Compound, Symmetry, System, Method, Work function [eV]
cubic TaTiSr2O6, Fm-3m, (110) face, r2SCAN+rVV10, 2.8